Computed values

formula & symmetry & case & functional & remark & surface energy γ [J/m^2] & observed \\
\hline
titanium silver telluride Ti3AgTe6 & R-3 & (10-10) surface, 7.6 Å film & HSE12s & doubtful: it includes the strain energy of another functional's geometry & 0.41 & - \\
Mg-Sc-Pd compound MgSc3Pd2 & P4/mmm & (110) surface, 9.5 Å film & DFT (r2SCAN) & - & 1.23 & - \\
Ag2GeS4Sr (001) surface & I222 & 3.8 Å film & hybrid DFT (HSE06) & - & 0.37 & - \\
CoNiAs & Pnma & (010) surface, 5.2 Å film & DFT-PBEsol & - & 1.82 & - \\
Hf-Cu-Zn compound HfCu4Zn4 & I4/mmm & (100) surface, 4.2 Å film & vdW-DF2 & doubtful: it includes the strain energy of another functional's geometry & 0.80 & - \\
titanium tantalum germanide Ti2TaGe & P4/mmm & (110) surface, 4.7 Å film & PET-MAD-S 1.6 (machine-learned potential) & - & 1.99 & - \\
Mg-Rh-Au compound Mg8Rh2Au & C2/m & (001) surface, 18.5 Å film & MACE-MPA-0 (machine-learned potential) & - & 1.17 & - \\
theta-alumina (100) surface & - & 17.2 Å film & DFT (LDA) & doubtful: it includes the strain energy of another functional's geometry & 0.96 & Al2O3 (phase not stated): mean surface energy 0.905 J/m² (face) \\
W-Pt-Ni compound WPtNi & I4mm & (100) surface, 6.8 Å film & MACE-MPA-0 (machine-learned potential) & - & 2.44 & - \\
cesium gold carbide CsAuC2 & P4/mmm & (110) surface, 16.7 Å film & DFT-PBEsol & - & 0.12 & - \\
Bi2S2Se & Immm & (010) surface, 11.1 Å film & hybrid DFT (HSE06) & - & 0.11 & - \\
C2SSiTi4 (11-20) surface & P-6m2 & 7.7 Å film & hybrid DFT (HSE06) & doubtful: it includes the strain energy of another functional's geometry & 2.41 & - \\